{"compound": "HfO2", "space_group": "Pca21", "system": "C on O's site next to Mg on Hf's site, charge +1, spin 1/2, on the O site with 3 Hf at a mean 2.10 Å, about C1 symmetry, nucleus: O with 1 Mg at 2.03 Å and 3 Hf at 2.14 to 2.22 Å, 3.21 Å from the atom with the most spin", "method": "HSE06", "remark": "the electron may be partly the host's own", "l = 1 component of the spin population in the atom's PAW sphere [electrons]": 0.009}
{"compound": "theta-alumina", "system": "defect pair of a Ga atom occupying an Al lattice site and a missing Al atom, charge -2, spin 1/2, on the Al site with 4 O at a mean 1.77 Å and the Al site with 4 O at a mean 1.77 Å, about C1 symmetry, nucleus: O with 4 Al at 1.80 to 2.04 Å, 2.6 Å from the atom with the most spin", "method": "HSE06", "l = 1 component of the spin population in the atom's PAW sphere [electrons]": 0.028}
{"compound": "ordered Hf0.5Zr0.5O2", "space_group": "Pc, #7", "system": "defect pair of a Ta atom occupying a Hf lattice site and an Y atom occupying a Zr lattice site, polar orthorhombic phase, Hf and Zr in alternate (001) planes, charge -1, spin 1/2, about C1 symmetry, nucleus: O with 1 Ta at 2.04 Å, 1 Zr at 2.14 Å and 1 Hf at 2.16 Å, 2.04 Å from the atom with the most spin", "method": "HSE06", "l = 1 component of the spin population in the atom's PAW sphere [electrons]": 0.004}
{"compound": "m-zirconia", "system": "defect pair of a N atom occupying an O lattice site and a F interstitial defect, charge -1, spin 1/2, on the O site with 3 Zr at a mean 2.09 Å, about C1 symmetry, nucleus: N with 3 Zr at 2.12 to 2.18 Å and 1 F at 2.16 Å, part of the defect and with the most spin", "method": "HSE06", "remark": "this charge is never the stable one", "l = 1 component of the spin population in the atom's PAW sphere [electrons]": 0.529}
{"compound": "wurtzite AlN", "space_group": "P63mc", "system": "Li on Al's site next to interstitial H, charge 0, spin 1/2, about Cs symmetry, nucleus: N with 4 Al at 1.88 to 1.90 Å, 2.9 Å from the atom with the most spin, mean of 2 alike", "method": "HSE06", "l = 1 component of the spin population in the atom's PAW sphere [electrons]": 0.033}